[DFT-PBE] greenockite (CdS), substitutional bromine impurity at the sulfur site (Br_S), +0.75% (0001) epitaxial strain, dopant fraction 1/18: substitutional energy = 0.6 eV